Q: What does SCAN give for orthopyroxene-type MnGeO3 (remark: in its own antiferromagnetic order)?
A: The magnetic moment is 0.0 Bohr magnetons per atom.